[PBEsol] Ca2Pt3ZnSi4 in C222, Sb substituting for Si (site 1 of 3), 1 in 12: density of states within about 0.4 eV of the Fermi level = 0.388 states/eV per atom